{"compound": "WMoN2", "space_group": "#44", "system": "(001) biaxial strain, ε = +3.6%", "method": "GGA-PBE", "longest W bond length in the first coordination shell [Å]": 2.236, "lattice strain Δd/d0 of the (001) planes [%]": -2.225}
{"compound": "Ta2WS6", "space_group": "#8", "system": "(001) biaxial strain, ε = +0.75%", "method": "PBE+D3(BJ)", "longest W bond length in the first coordination shell [Å]": 2.426, "lattice strain Δd/d0 of the (001) planes [%]": -0.199}
{"compound": "W3MoSi8", "space_group": "Cmmm", "system": "+0.5% biaxial strain in the (100) plane", "method": "r²SCAN", "longest W bond length in the first coordination shell [Å]": 2.630, "lattice strain Δd/d0 of the (100) planes [%]": -0.165}
{"compound": "W4Mo", "space_group": "Fmmm", "method": "GGA-PBE", "longest W bond length in the first coordination shell [Å]": 2.762}
{"compound": "WMo3Se8", "space_group": "#25", "system": "(010) biaxial strain, ε = +1.5%", "method": "r2SCAN+rVV10", "longest W bond length in the first coordination shell [Å]": 2.544}
{"compound": "NbW3Se8", "space_group": "#44", "system": "-3% [001] uniaxial strain", "method": "PBE+D3(BJ)", "longest W bond length in the first coordination shell [Å]": 2.546, "average lateral strain [%]": 0.543}
{"compound": "WMo3N4", "space_group": "#10", "system": "+3% [010] uniaxial strain", "method": "GGA-PBE", "longest W bond length in the first coordination shell [Å]": 2.181, "average lateral strain [%]": -0.698}
{"compound": "WMo3O12", "space_group": "#6", "system": "(001) biaxial strain, ε = +1.5%", "method": "rev-vdW-DF2", "longest W bond length in the first coordination shell [Å]": 2.134, "lattice strain Δd/d0 of the (001) planes [%]": -2.200}
{"compound": "NbWO4", "space_group": "#65", "system": "(100) biaxial strain, ε = -1.6%", "method": "DFT-LDA", "longest W bond length in the first coordination shell [Å]": 2.001, "lattice strain Δd/d0 of the (100) planes [%]": 0.512}
{"compound": "Nb2WMo3", "space_group": "#35", "system": "(001) biaxial strain, ε = -2%", "method": "GGA-PBE", "longest W bond length in the first coordination shell [Å]": 3.246, "lattice strain Δd/d0 of the (001) planes [%]": 2.035}
{"compound": "orthorhombic W2C", "system": "+0.8% [001] uniaxial strain", "method": "GGA-PBEsol", "longest W bond length in the first coordination shell [Å]": 2.114, "average lateral strain [%]": -0.229}
{"compound": "WVC2", "space_group": "#25", "system": "(100) biaxial strain, ε = -0.75%", "method": "GGA-PBE", "longest W bond length in the first coordination shell [Å]": 2.177, "lattice strain Δd/d0 of the (100) planes [%]": 0.305}
{"compound": "Nb3WO8", "space_group": "Cmmm", "method": "r²SCAN", "longest W bond length in the first coordination shell [Å]": 2.032}
{"compound": "WRu4Ir", "space_group": "#38", "system": "-2.4% [100] uniaxial strain", "method": "GGA-PBEsol", "longest W bond length in the first coordination shell [Å]": 2.784, "average lateral strain [%]": 0.682}
{"compound": "CdZnW2O8", "space_group": "#3", "system": "+0.8% [001] uniaxial strain", "method": "GGA-PBE", "longest W bond length in the first coordination shell [Å]": 2.119, "average lateral strain [%]": -0.349}
{"compound": "W3SnSe5Te3", "space_group": "#6", "system": "-4.5% [010] uniaxial strain", "method": "PBE+D3(BJ)", "longest W bond length in the first coordination shell [Å]": 2.775, "average lateral strain [%]": 0.927}
{"compound": "WTi3Si4", "space_group": "#25", "system": "under 6 GPa", "method": "r²SCAN", "longest W bond length in the first coordination shell [Å]": 2.946, "relative volume change [%]": -3.570}
{"compound": "TaWMo", "space_group": "#42", "system": "(001) biaxial strain, ε = -3%", "method": "GGA-PBE", "longest W bond length in the first coordination shell [Å]": 2.832, "lattice strain Δd/d0 of the (001) planes [%]": 2.923}
{"compound": "Mo3WS8", "space_group": "Imm2", "system": "+1% uniaxial strain along [100]", "method": "PBE+D3(BJ)", "longest W bond length in the first coordination shell [Å]": 2.410, "average lateral strain [%]": -0.179}
{"compound": "WMo2ReS8", "space_group": "#25", "system": "+1.5% [001] uniaxial strain", "method": "PBE+D3(BJ)", "longest W bond length in the first coordination shell [Å]": 2.411, "average lateral strain [%]": -0.233}
{"compound": "Na6SiWO8", "space_group": "P2", "system": "+0.5% biaxial strain in the (100) plane", "method": "GGA-PBEsol", "longest W bond length in the first coordination shell [Å]": 1.879, "lattice strain Δd/d0 of the (100) planes [%]": -0.257}
{"compound": "WMoSe4", "space_group": "#51", "system": "(100) biaxial strain, ε = +2%", "method": "PBE+D3(BJ)", "longest W bond length in the first coordination shell [Å]": 2.547, "lattice strain Δd/d0 of the (100) planes [%]": -0.764}
{"compound": "HfZrW2Mo2", "space_group": "#44", "system": "under 3 GPa", "method": "r²SCAN", "longest W bond length in the first coordination shell [Å]": 2.685, "relative volume change [%]": -1.343}
{"compound": "W2RuFe3", "space_group": "#40", "system": "(010) biaxial strain, ε = +1%", "method": "GGA-PBEsol", "remark": "doubtful", "longest W bond length in the first coordination shell [Å]": 2.943, "lattice strain Δd/d0 of the (010) planes [%]": -0.721}
{"compound": "MnWCoNi", "space_group": "#69", "system": "(001) biaxial strain, ε = -0.75%", "method": "DFT-LDA", "longest W bond length in the first coordination shell [Å]": 2.761, "lattice strain Δd/d0 of the (001) planes [%]": 0.572}
{"compound": "WMo3Te8", "space_group": "#44", "method": "r2SCAN+rVV10", "longest W bond length in the first coordination shell [Å]": 2.726}
{"compound": "W2MoO9", "space_group": "#65", "method": "GGA-PBEsol", "longest W bond length in the first coordination shell [Å]": 1.904}
{"compound": "Hf3W3C5", "space_group": "Cm", "system": "+1% biaxial strain in the (001) plane", "method": "r²SCAN", "longest W bond length in the first coordination shell [Å]": 2.253, "lattice strain Δd/d0 of the (001) planes [%]": -0.629}
{"compound": "TiWO5", "space_group": "#6", "system": "-3.6% [001] uniaxial strain", "method": "GGA-PBEsol", "longest W bond length in the first coordination shell [Å]": 2.116, "average lateral strain [%]": 0.623}
{"compound": "W3MoSe8", "space_group": "#44", "method": "PBE+D3(BJ)", "longest W bond length in the first coordination shell [Å]": 2.536}
{"compound": "NiWO4", "space_group": "P2/c", "system": "-0.75% uniaxial strain along [001]", "method": "GGA-PBEsol", "longest W bond length in the first coordination shell [Å]": 2.105, "average lateral strain [%]": 0.244}
{"compound": "WTeO3Se3", "space_group": "#35", "system": "under 4 GPa", "method": "DFT-LDA", "longest W bond length in the first coordination shell [Å]": 1.837, "relative volume change [%]": -15.95}